First-principles data

Formula	Case	Functional	Remark	Result
sphalerite-type Ga0.75Sc0.25N with In occupying 8.33% of the cation sublattice	no applied stress, one SQS realization with cell contents Ga32Sc12In4N48	HSE06 on r²SCAN+rVV10 geometries	this method missed its lab check	calculated Eg (counting any defect levels) 3.30 eV
polar o-ZrO2 with 3.12% of the cations replaced by Ca and 1.56% of the O sites left vacant as compensation	film orientation (001), biaxial strain +3%, one Zr31CaO63 SQS, switching path: uniform, via Pbcm, oxygen through the cation planes	HSE06 on r²SCAN+rVV10 geometries	-	calculated Eg (at the transition state) 4.32 eV
ilmenite-type RbTaO3	stress-free, space group R-3	HSE06 on r²SCAN+rVV10 geometries	not checked against measurements; the ilmenite-type cell's phonons weren't tested	calculated Eg 6.04 eV
O-deficient, Mg-doped monoclinic Hf0.5Zr0.5O2 (P21/c), 3.12% of cation sites holding Mg and 1.56% of O sites empty for charge neutrality	+1% biaxial strain relative to the polar phase's (111) plane, lowest-energy orientation for this phase, one Zr16Hf15MgO63 SQS cell	HSE06 on r²SCAN+rVV10 geometries	not checked against measurements	calculated Eg (counting any defect levels) 5.30 eV
Ge-doped t-ZrO2 (P42/nmc, 6.25% Ge on cation sites)	-3% biaxial strain relative to the polar phase's (111) plane, lowest-energy orientation for this phase, one Zr30Ge2O64 SQS cell	DFT (r2SCAN)	not checked against measurements; the tetragonal cell is distorted, and is tetragonal only on average	calculated Eg (counting any defect levels) 4.68 eV
rutile-structured TiO2 with 2 lead substituted for titanium and 2 missing oxygen atoms per 8 formula units	lowest-energy arrangement identified, zero stress, space group Cm (No. 8)	HSE06 on r²SCAN+rVV10 geometries	not checked against measurements; the rutile cell is probably only metastable; the rutile cell is partly reconstructed	calculated Eg 3.33 eV
Ca-doped polar orthorhombic (Pca2_1) HfO2 with Ca on 3.12% of cation sites, compensating vacancies on 1.56% and uncompensated vacancies on 1.56% of the O sites	no applied stress, one quasirandom Hf31CaO62 supercell, lowest-energy route found for polarity inversion of 32 f.u., path unconstrained	HSE06 on r²SCAN+rVV10 geometries	-	calculated Eg (at the transition state) 2.51 eV
the 180° domain wall on (010) in polar orthorhombic (Pca21) ZrO2	with the tetragonal pattern kept and the polar layers shifted by half a cell, strained across the polar axis by -3% along a and 0% along b	r²SCAN+rVV10	not checked against measurements	calculated Eg (of a single domain, on the supercell's k-mesh) 4.43 eV; calculated Eg (with the walls, on the supercell's k-mesh) 4.34 eV; valence band edge relative to the single-domain value 0.05 eV; conduction band offset relative to a single domain -0.04 eV
tetragonal Hf0.5Zr0.5O2 (P42/nmc)	-1% biaxial strain relative to the polar phase's (001) plane, lowest-energy orientation for this phase, one Hf16Zr16O64 SQS cell	DFT (r2SCAN)	not checked against measurements	calculated Eg 4.84 eV
Y-doped polar orthorhombic (Pca2_1) ZrO2 with Y on 6.25% of cation sites, compensating vacancies on 1.56% and uncompensated vacancies on 3.12% of the O sites	stress-free, one Zr30Y2O61 SQS, homogeneous ferroelectric reversal, oxygen shifting across the cation planes via the Pbcm phase	HSE06 on r²SCAN+rVV10 geometries	-	calculated Eg (at the transition state) 1.16 eV
monoclinic (P21/c) HfO2 with Si on 6.25% of the cation sites and uncompensated vacancies on 3.12% of the O sites	stress-free, one quasi-random Hf30Si2O62 cell	HSE06 on r²SCAN+rVV10 geometries	not checked against measurements	calculated Eg (counting any defect levels) 3.13 eV
polar orthorhombic (Pca21) HfO2 with Zr on 25% of the cation sites	no applied stress, one SQS realization with cell contents Hf24Zr8O64	DFT (PBEsol)	-	calculated Eg (counting any defect levels) 4.12 eV
anatase TiO2 with 1 Be for Ti and 2 Sb for Ti in 8 formula units	lowest arrangement found, stress-free, space group P1	DFT (PBEsol)	not checked against measurements	calculated Eg 2.31 eV
zinc blende AlN with Mg on 12.5% of the cation sites and Sn on 12.5% of the cation sites	stress-free, one quasi-random Al36Mg6Sn6N48 cell	DFT (PBEsol)	the same calculation in HSE06 missed its lab check	calculated Eg (counting any defect levels) 1.86 eV
lithium- and aluminum-codoped wurtzite ZnO, with 16.7% and 16.7% of cation sites occupied, respectively	no applied stress, one SQS realization with cell contents Zn32Li8Al8O48	DFT (r2SCAN)	the same calculation in HSE06 missed its lab check	calculated Eg (counting any defect levels) 1.45 eV
gallium- and yttrium-codoped wurtzite AlN, with 12.5% and 12.5% of cation sites occupied, respectively	no applied stress, one SQS realization with cell contents Al36Ga6Y6N48	hybrid DFT (HSE06)	this method missed its lab check	calculated Eg (counting any defect levels) 4.46 eV